DFT results

r2SCAN with HSE06 band edges predicts that a substitutional Nb impurity at the Hf site in orthorhombic Er2HfS5 [Pnma] has an emission FWHM at 300 K for hole capture in charge state 0 of 0.28 eV.
hybrid DFT (HSE06) predicts that substitutional Ge neighboring a Si vacancy in elemental silicon (remark: the host may rearrange around Ge_Si–v_Si(-2)) has a defect magnetic moment μ in the q = -2 state of 0 μ_B.
DFT (r2SCAN) predicts that Ti_{i} migration in hexagonal lanthanum(III) oxide (q = +4) (remark: The lowest form's or the saddle's largest moves, in the smaller cell and then in HSE06, add up to over 0.8 Å, so HSE06's value is less sure) has a migration energy barrier E_m parallel to the (0 0 1) plane of 1.02 eV and an upper limit of the migration energy for three-dimensional diffusion of 2.41 eV.
hybrid DFT (HSE06) gives the orthorhombic vanadia (110) surface [Fdd2] (O-terminated, with O and V beneath, from the bulk band edges) an IP of 9.74 eV.
r2SCAN with HSE06 band edges predicts that an O-site vacancy in orthorhombic diantimony trioxide [Pccn] (4c site (0.25, 0.25, 0.02), most favorable growth conditions for this defect) (remark: further charges may be stable) has a defect formation energy with E_F halfway between the VBM and CBM of 0.35 eV.
hybrid DFT (HSE06) gives a substitutional Li impurity at the Zn site in monoclinic ordered Cd0.5Zn0.5Te [Cm] (Wyckoff position 2a (0.49, 0, 0.49)) an ε(0/-1) − E_v of 0.04 eV and an E_c − ε(0/-1) of 1.79 eV.
hybrid DFT (HSE06) gives the (0001) surface of 3R-NbS2 [R3m] (ending in S over Nb, from the bulk band edges) an IP of 6.44 eV.
r2SCAN+rVV10 with HSE06 band edges predicts that a Te-site vacancy in rhombohedral ordered Sn0.5Ge0.5Te [R3m] (lattice site 3a (0 0 0.78), growth environment most favourable for its incorporation) (remark: further charges may be stable) has a defect formation energy at the valence band maximum (q = +2) of 2.04 eV, a defect formation energy at the valence band maximum (q = +1) of 1.84 eV and a defect formation energy at the valence band maximum (q = 0) of 1.89 eV.
hybrid DFT (HSE06) predicts that a substitutional Ca impurity at the Al site neighboring a substitutional O impurity at the N site in aluminium nitride has an E_b for Fermi level at the valence band maximum (positive = bound) of 0.47 eV, an E_b for Fermi level in the middle of the gap (positive = bound) of 1.45 eV, an E_b for Fermi level at the conduction band minimum (positive = bound) of 0.53 eV and an E_b for neutral pair from neutral constituents (positive = bound) of 5.73 eV.
DFT (r2SCAN) gives a self-localized hole in melilite-type Ba2ZnGe2O7 a stabilisation energy of the self-trapped state of 0.68 eV, a trap level above the valence band edge of 1.66 eV and a lattice distortion energy of 0.98 eV.
hybrid DFT (HSE06) predicts that the tetragonal Ca4GeSe5 (130) surface [I4] (Ca4GeSe5-terminated, with Ca4GeSe5 beneath, from the bulk band edges) has an IP of 4.87 eV.
r2SCAN with HSE06 band edges gives a substitutional Sn impurity at the In site in rhombohedral ordered In1.5Ga0.5O3 [R-3] (at the allowed chemical potentials that minimize its formation energy) a defect formation energy with E_F halfway between the VBM and CBM of -1.46 eV.
r2SCAN+rVV10 predicts that the (20-1) surface of Zr5Te8 [C2/m] (ending in Zr over 4 Te and, on the other side, ending in 4 Te over Zr) has a mean surface energy γ of 0.64 J/m² and a mean tensile surface stress averaged over in-plane directions of -0.2 N/m.
r2SCAN+rVV10 gives the monoclinic C8H6Br2Cl2CuN4 (011) surface [P21/c] (Cl-terminated, with N, half a plane of C2H2, C, Cl and C beneath, from the bulk band edges) an electron affinity of 4.91 eV.
r2SCAN+rVV10 with HSE06 band edges predicts that a substitutional Mg impurity at the Ga site in monoclinic GaPoBr [P21/c] (at the allowed chemical potentials that minimize its formation energy) (remark: further charges may be stable) has a defect formation energy with E_F halfway between the VBM and CBM of 1.53 eV.
r2SCAN+rVV10 gives the ottemannite ditin trisulfide (100) surface (terminated by Sn (out of SnS), with S (out of SnS), S, Sn (out of SnS), S (out of SnS) and SnS beneath) a calculated surface band gap of 0.82 eV.
hybrid DFT (HSE06) predicts that a substitutional Si impurity at the Hf site neighboring a substitutional Si impurity at the Hf site in ferroelectric orthorhombic hafnium dioxide (remark: the host may rearrange around Si_Hf–Si_Hf(+2)) has an ε(+2/+1) − E_v of 0.65 eV and an E_c − ε(+2/+1) of 5.44 eV.
r2SCAN with HSE06 band edges gives a substitutional F impurity at the S site in orthorhombic Mg2CdS3 [Fdd2] (site multiplicity 16, Wyckoff letter b, coordinates 0.01, 0.08, 0.88) an unpaired-electron count n_unp at a net charge of +1 of 0.00, an unpaired-electron count n_unp at a net charge of 0 of 1 and an unpaired-electron count n_unp at a net charge of -1 of 0.00.
r2SCAN+rVV10 gives a random alloy of In0.964La0.036P [F-43m] a mean nearest-neighbour In–P distance of 2.55 Å and a mean nearest-neighbour La–P distance of 2.81 Å.
r2SCAN with HSE06 band edges predicts that a substitutional F impurity at the O site in hexagonal Ba3Te2O9 [P63/mmc] (Wyckoff 12k, (x, y, z) = (0.16, 0.33, 0.09), lowest defect E_f over the allowed chemical potential range) has a defect formation energy at the valence band maximum (q = +1) of -1.39 eV, a defect formation energy at the valence band maximum (q = 0) of 1.79 eV and a defect formation energy at the valence band maximum (q = -1) of 4.24 eV.
DFT (r2SCAN) predicts that the trigonal BiRhGeO6 (10-12) surface [P-31c] (terminated by 2 O, with 2 O and RhGe beneath) has an electron work function of 6.15 eV.
r2SCAN+rVV10 gives α-arsenic(III) selenide an E_hull of 0.0 meV atom⁻¹, a cohesive energy (E_coh) of 2.98 eV/atom and a density of 4.91 g cm⁻³. When it is measured, the density is 4.85 g/cm³ (monoclinic, single crystal, 293 K). When As2Se3 (phase not stated) is measured, the cohesive energy is 2.93 eV per atom (heats of formation).
hybrid DFT (HSE06) predicts that a random alloy of MgAl0.5Rh1.5O4 [Fd-3m] has a bandgap calculated with spin–orbit coupling (SOC) of 3.39 eV.
DFT (r2SCAN) gives the orthorhombic CaCTeO5 (011) surface [Pbca] (Ca-terminated, with CaTeO beneath, from the bulk band edges) an IP of 5.74 eV.